When AlB2-type titanium diboride (space group No. 191) ((0001) biaxial strain, ε_∥ = +2%, ε_⊥ = 0) is calculated with PET-OMat-S (machine-learned potential) (remark: without LO-TO splitting), the highest-frequency Γ mode without LO–TO splitting is 809 cm-1.
We ran DFT-PBEsol on CaCu2 (space group No. 139) (remark: without LO-TO splitting) and found that its highest-frequency Γ mode without LO–TO splitting is 218 cm-1.
We ran DFT-PBE on YAg2 (space group No. 139) (remark: without LO-TO splitting) and found that its highest-frequency Γ mode without LO–TO splitting is 164 cm-1.
We ran DFT-PBEsol on defect chalcopyrite zinc thiogallate (remark: without LO-TO splitting) and found that its highest-frequency Γ mode without LO–TO splitting is 362 cm-1.